Formula, Symmetry, System, Theory, Shortest O-W distance [Å], Distance of O from the nearest ideal W site (a vacated one) [Å]
tungsten, "Im-3m, no. 229", "bound vacancy–oxygen pair, nearest neighbors of O: 5 W", r2SCAN, 2.06, 1.27